First-principles data

| crystal | symmetry | system | theory | remark | result |
|---|---|---|---|---|---|
| (110)-oriented Pd1 Ta5 surface | No. 123 | 4.6 Å film | DFT-LDA | doubtful: it includes the strain energy of another functional's geometry | γ_surf 2.83 J/m^2 |
| (112̄0)-oriented O6 Sn1 Sr1 Te1 surface | No. 149 | 8.0 Å film | HISS+SOC | - | calculated electronic band gap 4.30 eV |